Computed values

r²SCAN with HSE06 band edges predicts that an O vacancy (V_O) in Ba₃BO₃As in P6₃/mmc (remark: further charges may be stable) has a zero-phonon line energy E_ZPL for capture of an electron by the defect with charge +1 of 1.46 eV, a Franck–Condon shift for electron capture at charge +1 of 0.74 eV, a mean phonon energy of the q → q − 1 electron-capture transition with q = +1 of 69 meV, a lower limit on the Huang–Rhys factor for electron capture by a center of charge +1 of 10.7, a classical ΔEb for nonradiative electron capture at charge +1 of 0.17 eV and a free-to-bound emission peak (radiative electron capture, initial q = +1) of 0.72 eV.

DFT-HSE06 predicts that a C–H defect pair (C_N–Hᵢ) in wurtzite GaN has a pair binding energy ((C_N-Hᵢ) (q = 0) formed from C_N (q = -1) + Hᵢ (q = +1), positive = bound) of 1.26 eV.